First-principles data

Crystal; Symmetry; System; Functional; Formation energy [eV per atom]; measured
CsAsSe2; P21/c; -; r2SCAN meta-GGA; -0.76; -
NiAs-type ZrTe; P63/mmc; -; r2SCAN+D4; -0.98; -
Nd₂Ni₂Rh; #64; -; r2SCAN meta-GGA; -0.44; -
InF₃; #167; -; r2SCAN+rVV10; -2.83; formation enthalpy = -1189.9 kJ/mol (298 K)
Hf₃Tc₂Ni; #123; -; r2SCAN meta-GGA; -0.54; -
Sn(CO₃)₂; #148; -; r2SCAN+rVV10; -1.52; -
InSb₂Se; #123; -; DFT (PBEsol); -0.17; -
Cu₂CdSiSe₄; #31; -; r2SCAN+rVV10; -0.46; -
ScTiSn; #139; -; r2SCAN meta-GGA; -0.57; -
Heusler Fe₂VSi; -; -; r2SCAN meta-GGA; -0.36; -
CoPd; #123; -; r2SCAN meta-GGA; 0.06; -
Dy₃₀O₄₃(SO₂); #2; spin-unpolarized; r2SCAN meta-GGA; -3.78; -
ordered BaSn₀.₅Ge₀.₅F₆; #148; spin-unpolarized; r2SCAN meta-GGA; -3.37; -
PdAsSe; #198; -; revTPSS; -0.32; -
HfTeSe; #11; -; r2SCAN+rVV10; -1.25; -
V₆CoSi; #200; spin-unpolarized; r2SCAN meta-GGA; -0.30; -
MgZr₂N; #166; -; DFT (PBEsol); -0.97; -
Ca₆AuIn₂; #136; -; r2SCAN meta-GGA; -0.53; -
MnSb₃; #204; -; r2SCAN meta-GGA; 0.00; -
Mg7PdV8O16; P-1; -; HSE06 hybrid DFT; -2.47; -
CsCl-type TmCd; Pm-3m; -; r2SCAN meta-GGA; -0.38; -
ErNi₂Al₃; #191; -; r2SCAN meta-GGA; -0.70; -
Hf₃Zn₃N; #227; -; DFT (PBEsol); -0.79; -
Sc₆B; #162; -; r2SCAN meta-GGA; -0.05; -